Calculated properties

the gas-phase reaction Mo(CO)5 + Si(OH)(NH2)3 → MoH(OSi(NH2)3)(CO)5 (second reactant: a molecular model of a silanol on nitride; surface modeled: silicon nitride) was studied in ωB97X-D3(BJ) (remark: the path may end in a higher isomer of the product), where its zero-point energy correction to the reaction enthalpy equals -6.7 kJ mol⁻¹. the gas-phase oxidative addition Rh(CH2CHCH2)(CO)2 + SiH2Cl2 → Rh(CH2CHCH2)(SiH2Cl)Cl(CO)2 was studied in ωB97X-D3(BJ) (remark: the path may end in a higher isomer of the product), where its zero-point energy correction to the reaction enthalpy equals 7.0 kJ mol⁻¹.